Simulation summary

At the HISS level, nitrogen substituting for oxygen near the interface of amorphous Al2O3 on amorphous InGaZn4O7 (1.0 Å from interface 1 in a-InGaZn4O7, coordinated by 1 Al, 2 Ga and 1 Zn) (remark: one site in one model; includes a wider rearrangement of the stack; the same calculation in HSE06 missed its lab check) shows an Et − Ev (+2/-1), a-InGaZn4O7 of 1.83 eV.
At the TASK level, oxygen-vacancy–hydrogen complex near the interface of an amorphous HfO2 film on amorphous InGaZn4O7 (at a depth of 1.8 Å in amorphous HfO2 from interface 1) (remark: one site in one model; one charge is only metastable; the passivant doesn't stay bonded at the defect; the defect moves or rebonds away from this site; includes a wider rearrangement of the stack; the same calculation in HSE06 missed its lab check) shows an Et − Ev (+3/+2), a-InGaZn4O7 of 4.60 eV.